Computed values

YAgSeS (space group Cm, #8) by r²SCAN0 (remark: doubtful: it includes the strain energy of another functional's geometry) -> energy of mixing from YAgS2 and YAgSe2 in the C2/m structure 8.438 meV/atom